Calculated properties

Within harmonic transition-state theory on r2SCAN+rVV10//rev-vdW-DF2, the reaction Ru(Me-amd)2* + O* → Ru(CH3NC(CH3)NCH2)(Me-amd)* + OH* on Ru(0001) (Me-amd: N,N'-dimethylacetamidinate) (remark: the same calculation in rev-vdW-DF2 missed its lab check on barriers) is found to have a log10 of the forward rate constant in s⁻¹ (200 °C, per site at unit coverages) of -2.3, a log10 of the forward rate constant in s⁻¹ (300 °C, per site at unit coverages) of 0.4, a log10 of the forward rate constant in s⁻¹ (400 °C, per site at unit coverages) of 2.2 and a log10 of the backward rate constant in s⁻¹ (300 °C, per site at unit coverages) of 2.6.